With GGA-PBEsol, we obtain for P occupying Si sites at the (011) twin plane in C54 TiSi2 (0.88 solute atoms per nm², with a the shortest axis and c the longest) (remark: not checked against measurements; the solute's site lies off the boundary plane) a minimum E_seg with respect to an equivalent bulk TiSi2 site (negative if bound) of 0.04 eV.